Computed values

Co2Pt8ZnCd [I4/mmm] was studied in MACE-MPA-0 (machine-learned potential), where its atomic volume equals 15.0 Å3/atom.

Within MS-B86bl, rhombohedral AlZn₂Y [R3̄m, #166] is found to have an average DOS within approximately ±0.2 eV of the Fermi level of 0.483 states/eV per atom and a mean Fermi velocity ⟨vF⟩ of 6.565 10⁵ m/s.

tetragonal W₄La₂SiGe₃C₂ [I4mm, #107] (ε_[110] = -1.6%, uniaxial) was studied in rMS-RPBEl, where its average DOS within approximately ±0.4 eV of the Fermi level equals 0.451 states/eV per atom.

GeS2 [P3121] (+1.5% biaxial strain in the (0001) plane, other dimensions held) was studied in hybrid DFT (HSE06), where its wavenumber of the lowest-lying optical phonon at the Brillouin zone centre (negative if imaginary) equals 45.30 cm^-1.